- SnInNb₆ (space group Pm3̄), neutral In monovacancy (V_In), vs. pure elements, 32 atoms/cell: PBE formation energy E_f 3.4 eV
- KTaO3 (space group P4/mmm), neutral Ta vacancy, under -1% of biaxial strain in the (001) plane, 30-atom cell, from the pure elements: MACE-MPA-0 (machine-learned potential) formation energy E_f 17.3 eV
- SnPb4S3Te2 (space group Cm), neutral Pb vacancy (site 2 of 4), 30-atom cell, from the pure elements: rev-vdW-DF2 formation energy E_f 2.0 eV
- In₂Sc₂YN₅ (space group R3m), neutral Y-on-In antisite defect (Y_In) (site 1 of 2), vs. pure elements, 30 atoms/cell: r²SCAN formation energy E_f -3.9 eV
- Ti4Mo4C5 (space group Cm), neutral C vacancy (site 1 of 4), 26-atom cell, from the pure elements: MACE-MPA-0 (machine-learned potential) formation energy E_f 1.6 eV
- paraelectric SbSI (space group Pnma), neutral Sb vacancy, 24-atom cell, from the pure elements: rev-vdW-DF2 formation energy E_f 2.6 eV
- SiSn (space group Imm2), neutral Si monovacancy (V_Si) (site 3 of 3), in the silicon-rich limit, using a cell of 30 atoms: PET-MAD-S 1.6 (machine-learned potential) formation energy E_f 1.1 eV
- magnesium hafnate (MgHfO₃) (space group R3c), neutral Hf monovacancy (V_Hf), vs. pure elements, 40 atoms/cell: MACE-MPA-0 (machine-learned potential) formation energy E_f 15.8 eV
- LiO (space group P-62m), neutral Li vacancy (site 2 of 2), 36-atom cell, Li-rich: PET-OMat-S+D3(BJ) (machine-learned potential) formation energy E_f 3.7 eV
- aluminium oxide (Al₂O₃) (space group R3̄), neutral Al monovacancy (V_Al) (site 2 of 3), in the oxygen-rich limit, using a cell of 40 atoms: LDA formation energy E_f 5.0 eV
- hexagonal Ge2Sb2Te5 (space group P-3m1), neutral Te-on-Sb antisite, 36-atom cell, from the pure elements: rev-vdW-DF2 formation energy E_f 0.9 eV
- Zn₄SeS₃ (space group P4̄3m), neutral Se-on-S antisite defect (Se_S), vs. pure elements, 32 atoms/cell: MACE-MPA-0 (machine-learned potential) formation energy E_f 0.2 eV